Computed values

crystal; space group; case; functional; remark; result
tetragonal lead diselenide; I4/mcm, no. 140; uniaxially strained by +0.75% along [100]; optB88-vdW; -; "strain energy 0.111 meV atom⁻¹; longitudinal stress in uniaxial tension (+) or compression (−) 0.160 GPa"
cubic tantalum monocarbide; -; -1.5% biaxial strain parallel to (110), zero out-of-plane strain; PET-OMat-S (machine-learned potential); -; "strain energy 12.79 meV atom⁻¹; ⟨σ∥⟩ (tension positive) -12.72 GPa"
rhombohedral Pb2TlKCl6; R3, no. 146; +2% (10-10) biaxial strain; r²SCAN; -; "strain energy 1.441 meV atom⁻¹; ⟨σ∥⟩ (tension positive) 0.356 GPa"
orthorhombic RhLiF4; Cmmm, no. 65; +2.4% [010] uniaxial strain, lateral dimensions fixed; PET-MAD-S 1.6 (machine-learned potential); -; "strain energy 0.987 meV atom⁻¹; longitudinal stress in uniaxial tension (+) or compression (−) 1.088 GPa"
trigonal AlSc2N3; P-3m1, no. 164; -1.5% biaxial strain parallel to (0001), zero out-of-plane strain; r²SCAN; -; "strain energy 9.279 meV atom⁻¹; ⟨σ∥⟩ (tension positive) -9.406 GPa"
tetragonal PbTe2; I4/mcm, no. 140; +2.25% shear deformation between [110] and [001]; HSE; -; "strain energy 1.104 meV atom⁻¹; stress in shear 0.474 GPa"
trigonal ZnMgS2; P3m1, no. 156; +3% [1-100] uniaxial strain, lateral dimensions fixed; PET-MAD-S 1.6 (machine-learned potential); -; "strain energy 5.816 meV atom⁻¹; longitudinal stress in uniaxial tension (+) or compression (−) 2.898 GPa"
tetragonal GaMoNbSc; P4mm, no. 99; +0.5% (110) biaxial strain; PET-OMat-S (machine-learned potential); -; "strain energy 0.607 meV atom⁻¹; ⟨σ∥⟩ (tension positive) 1.056 GPa"
trigonal Al3In3NP5; P3m1, no. 156; +1.5% [1-100] uniaxial strain, lateral dimensions fixed; LDA; -; "strain energy 2.027 meV atom⁻¹; longitudinal stress in uniaxial tension (+) or compression (−) 2.107 GPa"
rhombohedral ZnNaSeH; R-3m, no. 166; -0.75% (11-20) biaxial strain; r²SCAN; -; "strain energy 0.444 meV atom⁻¹; ⟨σ∥⟩ (tension positive) -0.525 GPa"
Bi2STeCl2; P3m1; +2% uniaxial strain along [0001]; rVV10; -; "strain energy 0.774 meV atom⁻¹; longitudinal stress in uniaxial tension (+) or compression (−) 0.393 GPa"
triclinic Al2BeTe3Se; P1, no. 1; uniaxially strained by +3% along [100]; PET-MAD-S 1.6 (machine-learned potential); -; "strain energy 3.438 meV atom⁻¹; longitudinal stress in uniaxial tension (+) or compression (−) 1.369 GPa"
10H-ZnS; P63mc; -1.5% biaxial strain in the (11-20) plane; LDA; -; "strain energy 3.897 meV atom⁻¹; ⟨σ∥⟩ (tension positive) -2.247 GPa"
tetragonal VTlCs2Se4; I-42m, no. 121; -2.25% [110] uniaxial strain, lateral dimensions fixed; LDA; -; "strain energy 1.543 meV atom⁻¹; longitudinal stress in uniaxial tension (+) or compression (−) -0.641 GPa"
half-Heusler SnPdHf; -; +1.2% (111) biaxial strain; r²SCAN; -; "strain energy 4.740 meV atom⁻¹; ⟨σ∥⟩ (tension positive) 2.998 GPa"
Al2NP; Pmn21; -1.5% biaxial strain in the (001) plane; GGA-PBEsol; -; "strain energy 6.122 meV atom⁻¹; ⟨σ∥⟩ (tension positive) -4.552 GPa"
Be6S5O; P31m; +1.6% biaxial strain in the (0001) plane; mBEEF; -; "strain energy 5.205 meV atom⁻¹; ⟨σ∥⟩ (tension positive) 4.085 GPa"
trigonal Al3As2Sb; P3m1, no. 156; +2% biaxial strain parallel to (0001), zero out-of-plane strain; r²SCAN; -; "strain energy 9.867 meV atom⁻¹; ⟨σ∥⟩ (tension positive) 3.046 GPa"
tetragonal GaIrMg; I4mm, no. 107; +1% (001) biaxial strain; PET-OMat-S (machine-learned potential); -; "strain energy 1.176 meV atom⁻¹; ⟨σ∥⟩ (tension positive) 1.238 GPa"
φ-AgIn2; I4/mcm; -3% biaxial strain in the (001) plane, other dimensions held; GGA-PBEsol; doubtful: the k-mesh, or the interpolation on it, may be too coarse; strain energy 21.27 meV atom⁻¹
Mg2Hg2ZnS5; R3m; -0.75% biaxial strain in the (11-20) plane; r²SCAN; -; "strain energy 0.777 meV atom⁻¹; ⟨σ∥⟩ (tension positive) -0.712 GPa"
tetragonal Zn2OS; I-42d, no. 122; -3.6% (100) biaxial strain; MACE-MPA-0 (machine-learned potential); -; "strain energy 12.22 meV atom⁻¹; ⟨σ∥⟩ (tension positive) -3.542 GPa"
monoclinic Zn4HgSeTe4; Cm, no. 8; -0.75% (001) biaxial strain; PET-OMAD-S (machine-learned potential); -; "strain energy 0.549 meV atom⁻¹; ⟨σ∥⟩ (tension positive) -0.440 GPa"
Cu3VS3Se; R3m; +1.5% uniaxial strain along [11-20], other dimensions held; WC; -; "strain energy 1.000 meV atom⁻¹; longitudinal stress in uniaxial tension (+) or compression (−) 1.078 GPa"